Task: estimate the r2SCAN+rVV10 result for the reaction HfCp(OMe)3 → C8H13HfO3* + H* (by C-H scission; HfCp(OMe)3 = (cyclopentadienyl)trimethoxohafnium) on bare Co(0001) (0.84 nm² cell) (remark: crowded by its periodic images).
Answer: atoms-in-molecules (AIM) charge of the reacting Co atom at the transition state 0.11 e, atoms-in-molecules (AIM) charge of the reacting C atom at the transition state -0.34 e and atoms-in-molecules (AIM) charge of the reacting H atom at the transition state -0.12 e